Compound & Case & Method & Remark & σ$_{peak}$ (O K-edge absorption, 1st of 2 peaks) [Mb] & X-ray absorption cross-section σ at the 2nd of 2 O K-edge peaks [Mb] \\
\hline
amorphous InGaZnO$_{4}$ & O atom (neighbours Ga at 1.95 Å (which has 4 O), Zn at 2.11 Å (4 O), Zn at 2.17 Å (5 O), In at 2.20 Å (5 O); 2.24 Å from the defect) at an O vacancy (charge +2; the missing O was bonded to 1 In, 1 Ga and 2 Zn; nearest metals Zn at 1.9 Å, Ga at 2.4 Å, Zn at 2.5 Å, In at 2.6 Å and Ga at 3.4 Å), 1 eV broadening, energy scale calibrated to ZnO's measured peak & r²SCAN with a full core hole & not checked against measurements; a learned potential made the glass; includes a lasting rearrangement of the glass & 1.42 & 0.40 \\